Calculated properties

At the r2SCAN on r2SCAN+rVV10 geometries level, an N atom (bonded to 2 C and Si) of intact adsorbed SiMe2(NMe2)2 on bare Si₀.₅Ge₀.₅(100) slab with surface dimers buckled in a p(2 × 2) pattern (coverage 0.82 × 10¹⁴ cm⁻²) (remark: one random arrangement of the alloy; at best metastable, as a reacted form is lower) shows a ground-state Bader charge of N of -1.55 e, a q_Bader(N) with the core hole (hole charge included) of -1.34 e and an adsorbate's uptake of Bader electrons in response to core ionisation (overstates the charge transfer) of 0.14. At the r2SCAN level, B on Ga's site next to In on Ga's site in wurtzite GaN (space group P63mc) (charge 0) shows a Bader charge of one N atom 1.1 Å from the defect center of -1.73 e, a mean Bader charge on 2 N atoms at 2.3 Å from the defect centre of -1.71 e, a mean Bader charge on 2 N atoms at 2.7 Å from the defect centre of -1.60 e, a Bader charge of one Ga atom 2.7 Å from the defect center of 1.60 e, a Bader charge of one N atom 3.1 Å from the defect center of -1.73 e and a Bader charge of one Ga atom 3.5 Å from the defect center of 1.60 e. According to r2SCAN on r2SCAN+rVV10 geometries, a surface N atom (bonded to 2 H, and to C of the adsorbate; donating an H bond to O; 1.7 Å above the adsorbate-free surface's top heavy atom) beside reacted W(CO)6 (turned into C6H2NO6W (with NH2 from the slab, on Hf)) on aminated m-HfO₂(001) surface with bridging NH₂ and bridging OH coverages of 3.8 and 3.8 nm⁻², respectively (coverage 0.95 × 10¹⁴ cm⁻²) (remark: the surface is metastable, as it has a lower form; other products may be lower) has a ground-state Bader charge of N of -1.42 e and a q_Bader(N) with the core hole (hole charge included) of -1.34 e. At the r2SCAN level, titanium replacing silicon next to carbon replacing silicon in β-Si₃N₄ (defect charge of 0) shows a Bader charge of one N atom 0.8 Å from the defect center of -1.60 e, a q_Bader(N) for one atom 2.2 Å from the defect center (lower of 2 distinct values at this distance) of -2.04 e, a 2-atom average QTAIM charge for the higher-valued of 2 kinds of N site 2.2 Å from the defect centre of -1.83 e, a Bader charge of one Si atom 2.5 Å from the defect center of 3.07 e, a Bader charge of one N atom 2.8 Å from the defect center of -1.86 e and a mean Bader charge on 2 N atoms at 3.0 Å from the defect centre of -2.07 e. According to r2SCAN on r2SCAN+rVV10 geometries, a surface N atom (bonded to 4 Ta, and to Si of the adsorbate; 0.3 Å above the adsorbate-free surface's top heavy atom) beside reacted SiH3Cl (split into SiH2 (on N and Ta), H (on Ta) and Cl (on Ta)) on distorted, bare (100) slab of cubic TaN (coverage 0.65 × 10¹⁴ cm⁻²) (remark: the thin slab distorts; the surface is metastable, as it has a lower form; other products may be lower) has a ground-state Bader charge of N of -1.83 e and a q_Bader(N) with the core hole (hole charge included) of -1.52 e. According to r2SCAN on r2SCAN+rVV10 geometries, an N atom (bonded to C and W) of intact adsorbed W(NtBu)2(NMe2)2 on bare NiSi (010) substrate (Pnma axes, b < a, c) (coverage 0.44 × 10¹⁴ cm⁻²) (remark: the thin slab distorts; the surface is metastable, as it has a lower form; partly dissociated, with a bond stretched by over 18%) has a ground-state Bader charge of N of -1.12 e, a q_Bader(N) with the core hole (hole charge included) of -1.11 e and an adsorbate's uptake of Bader electrons in response to core ionisation (overstates the charge transfer) of 0.92. According to r2SCAN, a nitrogen-on-boron antisite defect next to a boron-on-nitrogen antisite defect in h-BN (experimental lattice constants, q = 0) (remark: the vacancy's electrons may be shared out unevenly) has a Bader charge of one N atom 2.5 Å from the defect center of -2.18 e, a Bader charge of one B atom 2.7 Å from the defect center of 2.22 e, a Bader charge of one N atom 3.0 Å from the defect center of -2.21 e, a Bader charge of one B atom 3.1 Å from the defect center of 2.21 e, a Bader charge of one N atom 3.2 Å from the defect center of -2.22 e and a Bader charge of one B atom 3.2 Å from the defect center of 2.21 e. According to r2SCAN on r2SCAN+rVV10 geometries, an N atom (in a molecule with no bond to the surface; bonded to 2 C) of intact adsorbed 1,2,4-triazole on Si(100)-(2×1) with one OH and one H coadsorbed on each dimer in a non-alternating arrangement along the row (coverage 0.85 × 10¹⁴ cm⁻²) (remark: the surface is metastable, as it has a lower form) has a ground-state Bader charge of N of -1.25 e, a q_Bader(N) with the core hole (hole charge included) of -1.10 e and an adsorbate's uptake of Bader electrons in response to core ionisation (overstates the charge transfer) of 0.09.